First-principles data

r2SCAN+rVV10 predicts that Ti(NEtMe)4 adsorbed on bare C54-TiSi2(001) (molecular adsorption, coverage 0.64 nm⁻²) (remark: partly dissociated, with a bond stretched by over 18%; the thin slab distorts; the surface is metastable, as it has a lower form; at best metastable, as a reacted form is lower in r2SCAN+rVV10; a bond of the surface opens) has a shortest bond from adsorbate Ti to surface Si of 2.72 Å, a shortest bond from adsorbate C to surface Ti of 2.68 Å, a shortest bond from adsorbate H to surface Ti of 2.06 Å, a shortest bond from adsorbate N to surface Ti of 2.10 Å, a largest change in Ti-N bond length on adsorption of 0.369 Å and a largest change in C-H bond length on adsorption of 0.030 Å.

scalar-relativistic r2SCAN gives a free pair of neutral carbon and yttrium atoms (lowest state identified, spin-unrestricted SCF) a net number of unpaired spins (0.125 Å apart) of 3, a net number of unpaired spins (0.15 Å apart) of 3, a net number of unpaired spins (0.2 Å apart) of 3, a net number of unpaired spins (0.25 Å apart) of 3, a net number of unpaired spins (0.3 Å apart) of 3 and a net number of unpaired spins (0.35 Å apart) of 3.

r2SCAN ΔSCF on r2SCAN+rVV10 geometries gives a Cl atom (in Cl3Ge; bonded to Ge, and to Al of the surface; one of 2 alike) of reacted GeCl4 (split into Cl3Ge (on Al and Ni) and Cl (on Al and Ni)) on bare NiAl(110) surface (surface coverage 1.08 nm⁻²) (remark: not checked against measurements; other products may be lower) a core-level Cl 2p3/2 binding-energy shift (relative to Cl bonded to Ge in gaseous GeCl4, after adding the adsorbate-free surface's work function) of -2.98 eV, an initial-state part of the Cl 2p3/2 shift (relative to Cl bonded to Ge in gaseous GeCl4, after adding the adsorbate-free surface's work function) of -0.23 eV and a final-state (screening) part of the Cl 2p3/2 shift (relative to Cl bonded to Ge in gaseous GeCl4, after adding the adsorbate-free surface's work function) of -2.75 eV.

r2SCAN on r2SCAN+rVV10 geometries gives the reaction Si-Si + H2O → Si-OH + H-Si of one molecule with one Si-Si bond in hydrogenated a-SiC containing 42 atom % H (Si$_{40}$C$_{44}$H$_{60}$ supercell) (via the lowest-energy TS located among the bonds studied) (remark: barely checked against measurements; the glass is a bond-switching model; probably about 0.2 eV too low, to judge by coupled cluster on molecules) an activation barrier (from the molecule's lowest state beside the bond) of 1.71 eV.

r2SCAN+rVV10 predicts that a short-circuited SrRuO$_3$/PbTiO$_3$/SrRuO$_3$ (001) capacitor with a tetragonal P4mm film and RuO$_2$-terminated electrodes (PbO-terminated film of 17 cation planes, cubic perovskite SrRuO$_3$ electrodes coherently strained to the film, sharp interfaces, monodomain) (remark: not checked against measurements; a band edge is near the Fermi level in r2SCAN+rVV10, so carriers may spill into the film) has an out-of-plane electric field in the film (negative if it opposes the polarization) of -4.1 MV/cm.

HSE06 on r2SCAN geometries gives a Zn atom (bonded to 5 O; to 4 O without the defect; 2.75 Å from the defect) at interstitial H (charge -1; as a hydroxyl; nearest metals Ga at 2.2 Å, Ga at 2.5 Å, Ga at 2.7 Å, Zn at 2.8 Å and In at 3.0 Å) in amorphous InGaZnO$_4$ (remark: such values missed their lab check; a learned potential made the glass; metals trap two of the electrons, and in HSE06 such forms are almost never as stable as charge +1; includes a lasting rearrangement of the glass) a quadrupole coupling C_Q of ⁶⁷Zn of -15.5 MHz.

GGA-PBEsol predicts that a Gd substitutional on In in zinc-blende indium phosphide (charge state q = 0) has an on-site force constant of Gd (in any direction) of 9.8 eV/Å².

RPBE//r2SCAN+rVV10 predicts that a-Si$_3$N$_4$ with mixed NH$_2$/NH termination (restructured, 1.7 NH$_2$ groups/nm² exchanged for F) (A = 1.16 nm² per surface cell) (remark: one patch of a glass that a learned potential made) has a shift of the vacuum level from the unmodified surface (against the potential deep in the slab) of 0.40 eV.

r2SCAN + SOC + Boltzmann transport with a constant mean free path predicts that SnMo6Se8 (space group R-3) (r2SCAN structure) (remark: not checked against measurements) has a transverse orbital magnetoresistance Δρ/ρ (averaged over three axes, with field times mean free path at 100 T nm) of 1.9 %, a transverse orbital magnetoresistance Δρ/ρ (averaged over three axes, with field times mean free path at 1000 T nm) of 73 %, a longitudinal orbital magnetoresistance Δρ/ρ (averaged over three axes, with field times mean free path at 100 T nm) of 0.73 % and a longitudinal orbital magnetoresistance Δρ/ρ (averaged over three axes, with field times mean free path at 1000 T nm) of 16 %.

HISS gives O_i in a-Ga$_2$O$_3$ (at a site where it relaxes in charge state 0 to a peroxide ion, with O–Ga bonds of 1.86 and 2.16 Å on one O and 1.90 and 2.16 Å on the other) (remark: a learned potential made the glass; not checked against measurements, and a related check on crystals missed; a single hole may be bound too weakly; one site in one model) a transition level below conduction band (0/-1) of 0.89 eV, a transition level below conduction band (-1/-2) of 2.49 eV, a transition level above valence band (0/-1) of 3.83 eV and a transition level above valence band (-1/-2) of 2.23 eV.

PBE0-D3(BJ)//ωB97X-D3(BJ) gives the ion-pair process e⁻ + Mo(CO)4(PF3) → [Mo(CO)3(PF3)]⁻ + [CO]⁺ + e⁻ (gas phase) (remark: not checked against measurements) a thermochemical threshold energy at 0 K of 13.85 eV.

RPBE on r2SCAN+rVV10 geometries gives a shorted capacitor of polar (Pca21) Hf0.5Zr0.5O2 (001) between Ti-ended TiN(111) electrodes (8 cation planes thick, ordered alloy, rock-salt TiN strained to fit the film, abrupt single-domain model, polarization counted from cubic fluorite, with 1 O added for each outermost cation at its top interface, at the bottom electrode) (remark: the same calculation in r2SCAN+rVV10 missed its lab check; a band edge is near the Fermi level in r2SCAN+rVV10, so carriers may spill into the film; includes any change in the interface's bonding) a change in the electron barrier on polarization switching (pointing away from the electrode minus toward it) of 0.37 eV.